Within r2SCAN, intermetallic Rh<sub>2</sub>AuZn<sub>3</sub> in Cmmm is found to have a volume-normalised absorption cross-section of a small spherical particle in water over 400–700 nm of 18 μm²/μm³ and a volume-normalised absorption cross-section of a small spherical particle in water over 700–1350 nm of 5.2 μm²/μm³.
Within r2SCAN+rVV10, potassium lithium neptunium sulfide (KLi<sub>2</sub>Np<sub>3</sub>S<sub>8</sub>) in R3m is found to have a total magnetic moment per atom of 0.57 μB/atom.
Within r2SCAN, Sr2Pt4In3Sb in P-4m2 is found to have a mean atoms-in-molecules (AIM) charge on Sr of 1.47 e, a mean atoms-in-molecules (AIM) charge on Pt of -1.22 e, a mean atoms-in-molecules (AIM) charge on In of 0.57 e and a mean atoms-in-molecules (AIM) charge on Sb of 0.24 e.
ZnGa12Al7 in R-3 was studied in r2SCAN, where its heat of formation equals 0.12 eV per atom.
Within r2SCAN, intermetallic La<sub>6</sub>AgAl<sub>5</sub> in Cmmm is found to have an intraband plasma frequency of 2.30 eV, a r.m.s. Fermi speed of 2.62 ×10⁵ m/s, a product of resistivity and mean free path of 28.5 ×10⁻¹⁶ Ω m², a lowest free-carrier plasma energy of 2.24 eV, a highest plasma frequency ω<sub>p</sub> in any direction of 2.38 eV and a resistivity × MFP along the best axis of 26.8 ×10⁻¹⁶ Ω m².
Within r2SCAN, intermetallic La<sub>2</sub>YIn<sub>3</sub> in P4/mmm is found to have a mean Bader basin volume V<sub>Bader</sub> of La of 26.4 Å3, a mean Bader basin volume V<sub>Bader</sub> of Y of 18.6 Å3 and a mean Bader basin volume V<sub>Bader</sub> of In of 35.1 Å3.
Within r2SCAN+U, NiCrO4·H2O in C2/c is found to have an electric field gradient (EFG) V<sub>zz</sub> at nickel nuclei of 4.45 ×10²¹ V/m², an EFG asymmetry (Ni) of 0.20, a Ni quadrupolar coupling constant C<sub>Q</sub> (absolute value) of 17.4 MHz, a highest NQR transition frequency for Ni of 8.77 MHz, an electric field gradient (EFG) V<sub>zz</sub> at chromium nuclei of -1.76 ×10²¹ V/m² and an EFG asymmetry (Cr) of 0.51.
Within r2SCAN, Ba2Sr3Al5Sn in P-6m2 (remark: metallic, and in good metals electrons carry most of the heat) is found to have a Pugh ratio (K/G) of 1.68, a longitudinal wave velocity of 4.00 km/s, a transverse sound velocity of 2.30 km/s, a mean sound velocity v<sub>m</sub> of 2.56 km/s, a Debye temp. of 244 K and a minimum lattice thermal conductivity κ<sub>min</sub> of 0.49 W m⁻¹ K⁻¹.